Computed values

* P on W's site in amorphous W50Si20N30, mean over sites: RPBE on r2SCAN geometries (remark: not checked against measurements; a learned potential made the glass; some hops don't start from their lowest state; sites were chosen for an easy hop of the host's atom) vacancy-mediated migration barrier into an adjacent W vacancy 0.73 eV
* Mg-for-W substitution in amorphous W36Si14N50, mean over sites: RPBE on r2SCAN geometries (remark: not checked against measurements; a learned potential made the glass; the glass settled further at some sites; sites were chosen for an easy hop of the host's atom) vacancy-mediated migration barrier into an adjacent W vacancy 0.78 eV
* Ge on W's site in amorphous W36Si14N50, mean over sites: RPBE on r2SCAN geometries (remark: not checked against measurements; a learned potential made the glass; some hops end in hardly any well; the glass settled further at some sites; sites were chosen for an easy hop of the host's atom) vacancy-mediated migration barrier into an adjacent W vacancy 0.65 eV
* Sn-for-W substitution in amorphous WSi2, mean over sites: RPBE on r2SCAN geometries (remark: not checked against measurements; a learned potential made the glass; sites were chosen for an easy hop of the host's atom) vacancy-mediated migration barrier into an adjacent W vacancy 0.74 eV
* In-for-W substitution in amorphous Ni55W45, mean over sites: RPBE on r2SCAN geometries (remark: not checked against measurements; a learned potential made the glass; some hops end in hardly any well; only 1 site gave a value; sites were chosen for an easy hop of the host's atom) vacancy-mediated migration barrier into an adjacent W vacancy 0.16 eV
* Bi-for-W substitution in amorphous W36Si14N50, mean over sites: RPBE on r2SCAN geometries (remark: not checked against measurements; a learned potential made the glass; some hops don't start from their lowest state; sites were chosen for an easy hop of the host's atom) vacancy-mediated migration barrier into an adjacent W vacancy 0.85 eV